Computed values

| compound | symmetry | functional | result |
|---|---|---|---|
| K3H2Br3 | #12 | r2SCAN+rVV10 | hydrogen electric field gradient (V_zz) 3.01 ×10²¹ V/m²; H-site field-gradient asymmetry parameter 0.05; absolute value of the nuclear quadrupole coupling constant of hydrogen 0.208 MHz; H NQR frequency ν_NQR (highest line) 0.159 MHz |
| La2MgAu3Al4 | P-4m2 | r²SCAN | interband ε_2 at 0.5 eV 49; interband ε_2 at 0.75 eV 35; interband ε_2 at 1 eV 21; interband ε_2 at 1.25 eV 18; interband ε_2 at 1.5 eV 16; interband ε_2 at 2 eV 15 |